DFT results

According to DFT-LDA, the neutral v_Zn defect in monoclinic Y6RhZn (C2/m, monoclinic) (32-atom supercell, elemental reference states) (remark: doubtful: it includes the strain energy of another functional's geometry) has a formation enthalpy of 0.88 eV.
According to DFT-LDA, the neutral Hg_S defect in tetragonal HgAl2S4 (I-4, tetragonal) (supercell size: 35 atoms) has a net spin magnetic moment per cell of 0.000 μ_B and a maximum atom-resolved spin moment of 0.000 μ_B.
According to rev-vdW-DF2, ZrSnPtS6 (Cm) has a calculated energy gap of 1.00 eV.
According to r2SCAN meta-GGA, tetragonal Fe2GaAl (P4/mmm, tetragonal) has an electronic DOS in a window of about ±0.4 eV centered on the Fermi energy of 0.864 states/eV per atom, a spin polarization P close to the Fermi level of -47.93 % and a maximum atom-resolved spin moment of 1.906 μ_B.